Crystal; Symmetry; Case; Functional; Remark; Work function [eV]
trigonal Cs2TaBr6; No. 164; (0001)-oriented surface, 18.8 Å film; HSE06 hybrid DFT; -; 3.35
GeSbTe3; -; antimony-site phosphorus (PSb) in a sheet, 1 in 8; vdW-DF-cx; -; 4.97
NbMo2SSe5; -; neutral missing selenium atom (VSe) (site 1 of 5) in a sheet, 27-atom cell; DFT (PBEsol); doubtful; 5.35
orthorhombic TiRh2; No. 62; (100)-oriented surface, 10.5 Å film; r2SCAN meta-GGA; -; 4.17
Mn2As; -; thin film exposing the (110) face, about 8 Å thick, with Cu for the outermost Mn; DFT (PBEsol); doubtful; 4.45
tetragonal Ir2Rh; No. 141; (001)-oriented surface, 22.9 Å film; TASK; -; 5.00
tetragonal Nb4Mn5Al; No. 123; (110)-oriented surface, 8.6 Å film; DFT (PBEsol); -; 4.55
monoclinic Ca3Al2Ge4; No. 12; (110)-oriented surface, 15.4 Å film; BLYP; -; 2.74
TiPt4; Imma; (100) surface, 7.9 Å film; HSE06 hybrid DFT; -; 4.87
CoCu2Al4; -; thin film exposing the (100) face, about 12 Å thick (on the ordered crystal's own axes), with Mg for the outermost Al; DFT (PBEsol); -; 3.68
tetragonal EuGa4; No. 139; (100)-oriented surface, 8.6 Å film; DFT (PBEsol); -; 4.02
Y2Ge3; Immm; (001) surface, 12.5 Å film; HSE06 hybrid DFT; -; 2.11
Ti3Ir2Pd; P4/mmm; (110) surface, 8.1 Å film; DFT-LDA; -; 3.78
monoclinic MnPd10; No. 12; (001)-oriented surface, 11.8 Å film; r2SCAN meta-GGA; -; 4.69
Mg5Au6Ga; Immm; (001) surface, 13.9 Å film; r2SCAN meta-GGA; -; 4.07
orthorhombic LaAu2; No. 74; (110)-oriented surface, 5.9 Å film; r2SCAN meta-GGA; -; 3.43
Ir3Rh; -; thin film exposing the (0001) face, about 11 Å thick, with Co for the outermost Ir; DFT-LDA; -; 4.96
ScPd; -; (110) film, about 9 Å thick, with Hf for the outermost Sc; DFT (PBEsol); -; 3.23
TiW4; I4/m; (110) surface, 10.0 Å film; r2SCAN meta-GGA; -; 4.06
Mg2YAg; -; thin film exposing the (110) face, about 7 Å thick, with In for the outermost Mg; DFT (PBEsol); -; 3.83
tetragonal Hf4ZrC5; No. 87; (110)-oriented surface, 20.7 Å film; HSE06 hybrid DFT; -; 3.91
hexagonal La3FeGa3Ge2; No. 189; (10-10)-oriented surface, 12.3 Å film; N12; -; 2.53
CaAu4Ag2; I4/mmm; (101) surface, 4.3 Å film; HSE06 hybrid DFT; doubtful; 4.82
orthorhombic Mg3ZrAu2; No. 26; (110)-oriented surface, 12.1 Å film; DFT (PBEsol); -; 4.03
ScHfIr2; P4/mmm; (110) surface, 8.8 Å film; r2SCAN+SOC; -; 4.27
monoclinic Au4Cu2Zn3; No. 12; (001)-oriented surface, 11.8 Å film; BEEF-vdW; -; 4.76
NbMoS3Se; -; nanosheet; r2SCAN meta-GGA; doubtful; 5.97
MgLaCu; P-62m; (10-10) surface, 6.6 Å film; DFT (PBEsol); -; 2.88
orthorhombic ScRh6Ga5; No. 65; (010)-oriented surface, 6.4 Å film; MS0; -; 4.78
tetragonal HfZrTi2N4; No. 99; (110)-oriented surface, 8.8 Å film; DFT (PBEsol); -; 2.44
Pt4In; I4/m; (100) surface, 6.3 Å film; DFT (PBEsol); -; 5.09
MgBi2Te4; -; Pb substituting for Bi in a sheet, 1 in 8; HSE06 hybrid DFT; doubtful; 5.68